Computed values

Sc6Se2S3 (space group C2/m), (010) surface, 11.0 Å film | LDA (remark: doubtful: it includes the strain energy of another functional's geometry) | surface energy 1.34 J m-2
orthorhombic TaVSi (0 0 1) surface (space group Pnma, No. 62), 7.8 Å thick film | SCAN+rVV10 (remark: doubtful: it includes the strain energy of another functional's geometry) | surface energy 3.22 J m-2
LiCaGaF6 (space group P312), (11-20) surface, 10.2 Å film | PBEsol+D3(BJ) (remark: doubtful: it includes the strain energy of another functional's geometry) | surface energy 0.90 J m-2
Sr2Ag3In6 (space group P-62m), (10-10) surface, 7.3 Å film | AM05 (remark: doubtful: it includes the strain energy of another functional's geometry) | surface energy 0.78 J m-2
tetragonal NbNi2 (0 0 1) surface (space group I4/mmm, No. 139), 7.8 Å thick film | HSE06 (remark: doubtful: it includes the strain energy of another functional's geometry) | surface energy 2.64 J m-2
tetragonal TaPd8 (1 0 0) surface (space group I4/mmm, No. 139), 16.5 Å thick film | EAM (force field) | surface energy 1.62 J m-2
trigonal Ca3Zn2Ga (10-10) surface (space group P-3m1, No. 164), 13.3 Å thick film | r²SCAN (remark: doubtful: it includes the strain energy of another functional's geometry) | surface energy 0.90 J m-2
Rb2PoCl6 (space group I4/m), (101) surface, 17.9 Å film | HSE06 | surface energy 0.04 J m-2
Li3Ba2NbN4 (space group C2/c), (001) surface, 19.1 Å film | r²SCAN+SOC (remark: doubtful: it includes the strain energy of another functional's geometry) | surface energy 0.93 J m-2
AlB2 (space group P6/mmm), (10-11) surface, 14.2 Å film | optB88-vdW (remark: doubtful: it includes the strain energy of another functional's geometry) | surface energy 1.60 J m-2
orthorhombic GeO2 (0 1 0) surface (space group Pna21, No. 33), 14.3 Å thick film | MACE-MPA-0 (machine-learned potential) | surface energy 1.30 J m-2
hexagonal CaPtSn (10-10) surface (space group P-62m, No. 189), 19.1 Å thick film | AM05 (remark: doubtful: it includes the strain energy of another functional's geometry) | surface energy 1.09 J m-2